First-principles data

Q: What does MACE-MPA-0 (machine-learned potential) give for LaYO3 (space group No. 31)?
A: The Y2O3–La2O3 mixing energy (Pnma endmembers as reference) is 30.18 meV per atom.